Calculated properties

| compound | system | method | remark | result |
|---|---|---|---|---|
| the reaction Al(CH3O)Cl2* → AlCl2* + CH3O* on Al-terminated Al3Ta(110) | - | rev-vdW-DF2 | this method puts whole depositions too far uphill | reaction energy relative to isolated adsorbed species, without coadsorbate interactions 0.80 eV |
| loss of one H atom from adsorbed CH3C(C)CHC(C)CH2 to the Ru(0001) surface, leaving CH3C(C)CHC(C)CH* and H* | - | r2SCAN+rVV10//rev-vdW-DF2 | not checked against measurements | reaction energy relative to isolated adsorbed species, without coadsorbate interactions 0.21 eV |
| splitting of surface-bound C2H5 into surface-bound CH3CH and one hydrogen adatom on the molybdenum/silicon-terminated (110) face of tetragonal MoSi2 | - | r2SCAN+rVV10//rev-vdW-DF2 | not checked against measurements | reaction energy relative to isolated adsorbed species, without coadsorbate interactions -0.11 eV |
| the reaction SiBr2N(CH3)2* → N(CH3)2* + SiBr2* on Si-terminated tetragonal WSi2(112) | - | optB88-vdW//rev-vdW-DF2 | not checked against measurements | reaction energy relative to isolated adsorbed species, without coadsorbate interactions 0.06 eV |
| (0001) face of alpha-quartz SiO2 bearing 9.7 geminal silanols per square nanometer | etch step (*O)SiF3 + CF4(g) → *OCF3 + SiF4(g) (CF4 breaking the last Si-O back bond; once the site has reacted with 1 HF), cell area 1.44 nm² | rev-vdW-DF2//r2SCAN+rVV10 | not checked against measurements | reaction energy from separated reactants to separated products 0.06 eV |
| Si(111) with H termination away from the reaction site | reaction CH3* + H* → CH4(g) (recombinative desorption) at two neighbouring top atoms (Ge-CH3 and Ge-H), 1.15 nm² supercell | HSE06-D3(BJ)//r2SCAN+rVV10 | not checked against measurements; a state with two lone dangling bonds may have a lower, spin-polarized form | reaction energy with products at infinite separation 1.48 eV; energy of reaction to the adsorbed products (desorption not included) 1.31 eV; desorption energy of the gaseous product 0.17 eV |
| amorphous Si36F8O68 representing fluorosilicate glass (SiOF) with 7 at.% F | reaction Si-O + H2 → Si-H + H-O of one molecule with one Si-O bond, for one representative 1.62 Å Si–O bond, attacked Si coordinated by 4 O, leaving O by 2 Si, Si–O–Si angle 128° | rev-vdW-DF2 on r2SCAN+rVV10 geometries | the same calculation in r2SCAN+rVV10 missed its lab check on reaction energies; the glass is a bond-switching model | energy of the product minus that of the free molecule plus the empty glass 1.10 eV |
| bare Mo(110) | reaction Hthd → thd* + H* (by O-H scission; Hthd = 2,2,6,6-tetramethyl-3,5-heptanedione (enol)), 1.54 nm² cell | r2SCAN+rVV10 | not checked against measurements | final-state energy with products adsorbed, relative to reactants at infinite separation -4.59 eV |